DFT results

| Crystal | Symmetry | Case | Functional | Remark | Electron effective mass [m_e] |
|---|---|---|---|---|---|
| Sn2SeTe | - | sheet, +2% in-plane biaxial strain | PBEsol | doubtful: the k-points may have missed a band edge, or a crossing of bands | 0.09 |
| BaK2S2 | P-3m1, trigonal | +0.5% strain applied along the [11-20] axis | WC | - | 0.32 |
| MgGeAs2 (magnesium germanium diarsenide) | Pna2_1, orthorhombic | - | r²SCAN+D3(BJ) | doubtful | 0.42 |
| SrCaPt3O8 | R3m, rhombohedral | - | PBE | doubtful: the k-points may have missed a band edge, or a crossing of bands | 2.12 |
| K2Ge2Cl3Br3 | P-4m2, tetragonal | - | PBEsol | doubtful: the gap is so narrow that the bands may be inverted | 0.07 |
| Rb2CaH2Cl2 | P4/mmm, tetragonal | - | LDA | - | 0.90 |
| delafossite copper(I) aluminate | R-3m, rhombohedral | - | PBE | - | 0.68 |
| Al4Se3S | P3m1, trigonal | fixed Ga4Se3S cell | PBEsol+D3 | - | 0.52 |